initially bare Al(111), then modified (added O: 3.6 per nm²), recoil ejection of Al from the surface, kick along the outward normal to the Al atom, which has 6 Al-Al and 2 Al-O bonds to the surface and lies 0.61 Å below the highest atom, 0.83 nm² cell at 0 K, one trajectory after a recoil of 6.779 eV
functional: r2SCAN molecular dynamics
magnetic moment within the Al's atomic spheres (at 7.82 fs): 0.00 μB
magnetic moment within the Al's atomic spheres (at 15.87 fs): 0.00 μB
magnetic moment within the Al's atomic spheres (at 22.83 fs): 0.00 μB
magnetic moment within the Al's atomic spheres (at 31.91 fs): 0.00 μB
magnetic moment within the Al's atomic spheres (at 42.25 fs): 0.00 μB
magnetic moment within the Al's atomic spheres (at 52.24 fs): 0.00 μB